First-principles data

rSCAN run on orthorhombic Ti2HfPb3Se9 in Cmmm, #65 finished: density of states within about 0.4 eV of the Fermi level = 0.257 states/eV per atom